First-principles data

- abstraction reaction SiBr4 + H → SiBr3 + HBr in the gas phase: PBE0-D3(BJ)//ωB97X-D3(BJ) (remark: the same calculation in ωB97M-V missed its lab check on activation energies) activation enthalpy at 298 K (from separated reactants, doublet path) 26.8 kJ/mol
- amorphous MoO3 with 4.1 OH/nm² (model of the native oxide on Mo), reaction [C2H5O]* + MoCl5 → Cl* + [C2H5O]MoCl4 at a full inhibitor layer of ethanol (bound by EtOH + OH* → C2H5O* + H2O; 3.4 per nm²), A = 1.46 nm², P = 10 Pa: transition-state theory on r²SCAN+rVV10 (remark: not checked against measurements; from a constrained structure, not a true saddle; in the adsorbed product the ligand only bridges to the surface; one patch of a glass that a learned potential made; the products lie above the transition state; with estimated vibrations) log10 of the net rate per site in s⁻¹, ignoring competing reactions (250 °C) 4.1, log10 of the net rate per site in s⁻¹, ignoring competing reactions (400 °C) 4.0, log10 of the net rate per site in s⁻¹, ignoring competing reactions (550 °C) 3.7
- Ni in place of one Cu atom 3.5 Å below the Al-terminated θ-CuAl2(001) surface: rev-vdW-DF2 height of Ni above the clean surface's top atoms -3.47 Å, displacement of Ni from the lattice site 0.01 Å, distance from Ni to the nearest Cu 2.44 Å, distance from Ni to the nearest Al 2.50 Å, Bader charge of Ni -2.39 e, largest displacement of a host atom 0.06 Å
- bare amorphous Al2O3, reaction Al* + MoF6(g) → [1 Mo in Al's place, with 3 F adsorbed]* + AlF3(g) at a top Al atom (originally bonded to 3 O), 1.11 nm² cell: HSE06-D3(BJ)//r²SCAN+rVV10 (remark: not checked against measurements; one patch of a glass that a learned potential made) reaction energy of the conversion -3.98 eV
- amorphous InGaZnO4 (a-InGaZnO4), O atom (neighbours In at 2.10 Å (which has 5 O), In at 2.22 Å (6 O), In at 2.24 Å (5 O), In at 2.39 Å (6 O)), pristine, quenched model 2: r2SCAN (remark: not checked against measurements; a learned potential made the glass) initial-state O 1s binding-energy shift (relative to its element's mean in the defect-free film) 0.42 eV
- TiO2 in the anatase structure with Ti-site substitution of 1 Hf per 8 f.u., (001) thin film, 0% in-plane biaxial strain, P-42m, ideal anatase cell setting with a ≤ b: PBEsol on r²SCAN+rVV10 geometries (remark: not checked against measurements) mean Born effective charge of Ti along a 6.47 e, mean Born effective charge of Ti along b 6.47 e, mean Born effective charge of Ti along c 5.55 e, mean Born effective charge of Hf along a 5.81 e, mean Born effective charge of Hf along b 5.81 e, mean Born effective charge of Hf along c 5.75 e
- N dopant at the O site of amorphous In-Zn-O with cation ratio In:Zn = 1:3, site average, EF at the conduction-band edge, referenced to ½N2 and ½O2: HSE06 (remark: a learned potential made the glass; not checked against measurements, and a related check on crystals missed) formation energy (charge +1) 5.24 eV, formation energy (charge -1) 3.98 eV
- P42/nmc-phase HfO2 whose cation sites are 6.25% La and whose O sites are 1.56% vacant, the vacancies compensating the dopant, cell and ions relaxed to zero stress, single Hf30La2O63 SQS cell: r²SCAN+rVV10 (remark: not checked against measurements; the tetragonal cell is distorted, and is tetragonal only on average) mean optical permittivity 4.72
- uncovered (0001) face of ruthenium, O atom (bonded to C, and to Ru of the surface; one of 2 alike) of intact adsorbed CoCp(CO)2, areal coverage of 0.99 per square nanometer: r²SCAN ΔSCF on r²SCAN+rVV10 geometries (remark: its lab check passed, but had no case like this; at best metastable, as a reacted form is lower) core-level O 1s binding energy (from the Fermi level, calibrated to one measured line) 530.73 eV
- monoclinic HfO2(001) sandwiched between TaC(001) electrodes, Hf atom (bonded to 4 O at 1.88 to 2.28 Å and 1 Ta at 3.08 Å; 3.0 Å into the monoclinic HfO2(001) from the electrode's outer plane) in a stack: r²SCAN ΔSCF (remark: atoms' shifts narrowly missed their lab check; one small model of the interface; the oxide's binding energies are probably too high) difference of the Hf 4f binding energy from that of gaseous HfF4 (the solid's counted from the Fermi level, and the gas's from the vacuum level) -9.22 eV
- antipolar orthorhombic (Pbca) HfO2 with In on 3.12% of the cation sites and Ta on 3.12% of the cation sites, stress-free, one quasi-random Hf30InTaO64 cell: r²SCAN+rVV10 (remark: not checked against measurements) energy relative to the polar Pca21 phase -20.0 meV per formula unit
- bare Si(001)-(2×1) surface, biaxial strain +3.0%, reaction Ge (second layer) + Si (top layer) → Ge (top layer) + Si (second layer) (direct exchange between the top two layers; the two bonded atoms swap places directly, with no adatom or vacancy to help), surface cell area 2.51 nm²: HSE06-D3(BJ)//r²SCAN+rVV10 (remark: not checked against measurements; a bare dimer is flat rather than buckled in some state; a higher saddle may lie on the way; a structure isn't fully relaxed; its electronic state is in doubt; on this stretched face a flat dimer may be lower; other bonds change too) activation barrier 1.84 eV, reverse barrier (from an intermediate) 2.09 eV
- Si–Sn bond oxidation in SiH3-SnH3 (SiGeSn model cluster) by aqueous HO2⁻, explicit solvation by 3 extra waters, 1 molar etchant, oxidation in more than one elementary step: PBE0-D3(BJ)/SMD//B3LYP-D4 (remark: this method missed its lab check) Gibbs energy barrier at 25 °C (largest rise from the reactants or any minimum reached first) 36.4 kJ/mol, log10 of the Eyring rate per bond in s⁻¹ (25 °C, 1 mol/L of etchant) 6.4
- β-phase ZrF4(100), reaction Zr* + 4 F* + 3 Al(CH3)3(g) → Zr vacancy + ZrF(CH3)3(g) + 3 AlF(CH3)2(g) at a top Zr atom (originally bonded to 6 F), surface unit cell of 1.54 nm²: HSE06-D3(BJ)//r²SCAN+rVV10 (remark: r2SCAN+rVV10 missed its lab check on which materials etch) overall reaction energy per atom removed 4.05 eV
- Au + Pb system (two neutral atoms in free space), collision: head-on, energy: CM frame, electronic state: lowest found: scalar-relativistic CCSD(T) (remark: not checked against measurements) distance of closest approach (at 300 eV) 1.068 Å
- gaseous Mo(CO)5(PH3)⁺, doublet, cation of: pentacarbonyl(phosphine)molybdenum: ωB97X-D3(BJ) highest Hirshfeld spin population on one carbonyl ligand 0.09, Hirshfeld spin population on the phosphine ligand 0.05
- diamond cubic Si (Fd-3m), Cd on Si's site: r²SCAN with HSE06 band edges (remark: a further charge may be stable) highest stable charge 0.00 e
- first intermediate in the aqueous cleavage of the Si-O bond of SiF3-OSiH3 (a cluster model of SiO2) by acid hydrolysis with H3O⁺, 3 further explicit waters, etchant at 1 mol/L, associative path; at this point: adduct: ωB97M-V/SMD//B3LYP-D4 Si-O Wiberg bond order (bond to the leaving group) 0.71, intrinsic atomic orbital charge on the central Si 2.04 e, intrinsic atomic orbital charge on the leaving O -1.03 e
- clean monoclinic HfO2(001) surface, Ti atom (in Cl3Ti; bonded to 3 Cl, and to 2 O of the surface) of reacted TiCl4 (split into Cl3Ti (on Hf and O) and Cl (on Hf)), areal coverage of 0.95 per square nanometer: r²SCAN on r²SCAN+rVV10 geometries (remark: the surface is metastable, as it has a lower form; other products may be lower) Bader charge of Ti (ground state) 2.09 e
- ferroelectric lithium niobate, point defect Si_O, best-case growth conditions for incorporation, μ_Si = -1.95 eV and μ_O = -3.56 eV with the elemental standard states as zero: r²SCAN with HSE06 band edges (remark: not checked against measurements) formation energy with Fermi level at valence band top (charge +4) -10.74 eV, formation energy with Fermi level at valence band top (charge +3) -6.28 eV, formation energy with Fermi level at valence band top (charge +2) -2.50 eV, formation energy with Fermi level at valence band top (charge +1) 1.86 eV, formation energy with Fermi level at valence band top (charge 0) 6.47 eV
- ZnO (hexagonal, P63mc) with 2.78% Y occupancy on the Zn site (1.2×10²¹ cm⁻³), periodic neutral impurities, r2SCAN lattice of the undoped host, spin-orbit coupling neglected: LAK on r²SCAN geometries (remark: not checked against measurements) shift of the valence band edge on doping (aligned at the host's cores) -0.018 eV, spectral weight kept by the valence band edge 90 %, share of the valence band edge on Y 0.1 %, shift of the conduction band edge on doping (aligned at the host's cores) 0.028 eV, spectral weight kept by the conduction band edge 96 %, share of the conduction band edge on Y 1.8 %
- ordered Hf0.5Zr0.5O2 (No. 7), (N_O + W_Hf) complex, polar orthorhombic polymorph, (001) planes occupied alternately by hafnium and zirconium, defect of net charge +1 at the oxygen position 2.04 to 2.13 Å from 2 Hf and 2.17 Å from 1 Zr: r2SCAN (remark: such values missed their lab check, which had only other elements; the frozen core may make Hf's shifts 10 to 20% too large) initial-state Hf 4f binding-energy shift from the perfect crystal (one atom 3.0 Å from the defect's centre) 0.19 eV
- amorphous indium zinc oxide with an atomic In:Zn ratio of 2:1, O atom (of a hydroxyl; neighbours Zn at 2.06 Å (which has 4 O), In at 2.23 Å (6 O), In at 2.31 Å (6 O); H at 0.980 Å; 0.98 Å from the defect) at interstitial H (charge +1; as a hydroxyl; nearest metals In at 2.6 Å, Zn at 2.6 Å, In at 2.7 Å, In at 3.1 Å and In at 3.2 Å): r2SCAN (remark: such values missed their lab check; a learned potential made the glass; includes a lasting rearrangement of the glass) quadrupole coupling C_Q of ¹⁷O -5.69 MHz, field-gradient asymmetry η 0.14
- one Mn atom on free-standing monolayer h-BN with a single B vacancy: HSE06+rVV10 on r²SCAN+rVV10 geometries (remark: the same calculation in r2SCAN+rVV10 missed its lab check) binding energy (at its deepest site, against the free atom, positive if bound) 7.72 eV, energy relative to the free atom (at the transition state for passing through) -7.10 eV, energy relative to an adatom on the pristine sheet (at its deepest site) -7.54 eV, energy relative to an adatom on the pristine sheet (at the transition state for passing through) -6.92 eV